Ga4As3P (P-43m, no. 215) by HSE06 with spin-orbit coupling => valley splitting of the valence edge in HSE06 0.000 meV, excess of the least direct gap over the band gap with spin-orbit coupling in HSE06 0.00 eV